Computed values

Within r2SCAN+rVV10, orthorhombic Po1 Sr2 Te4 in Cmmm, no. 65 is found to have an atomic volume of 40.5 Å³ per atom.

YRhB4 in Cmmm was studied in r2SCAN meta-GGA, where its atomic volume equals 10.2 Å³ per atom.

Ni2CoS4 in Imma was studied in r2SCAN meta-GGA, where its atomic volume equals 14.6 Å³ per atom.

triclinic C<sub>8</sub>H<sub>10</sub>O<sub>2</sub>S<sub>2</sub> in P1, no. 1 was studied in r2SCAN+D4, where its atomic volume equals 10.4 Å³ per atom.

Within vdW-DF3-opt2, rhombohedral Na1 O1 Rb1 in R-3m, no. 166 is found to have an atomic volume of 21.0 Å³ per atom.

Within r2SCAN meta-GGA, Cs2RbHgF5 in Ima2 is found to have an atomic volume of 23.3 Å³ per atom.

Within r2SCAN+rVV10, Ba3Sr2Cl9 in P21/m (no spin) is found to have an atomic volume of 28.9 Å³ per atom.

Within r2SCAN+rVV10, orthorhombic Br1 I1 Sc2 Se2 in Pmm2, no. 25 is found to have an atomic volume of 28.7 Å³ per atom.